Calculated properties

Formula & Space group & Theory & Polarization extinction ratio (PER) of the wire grid at 193 nm [dB] & WGP transmittance at 193 nm [%] \\
\hline
AlGaI₄ & Pna2₁, orthorhombic & Meep, on r2SCAN with the gap of HSE06 & 45.3 & 28 \\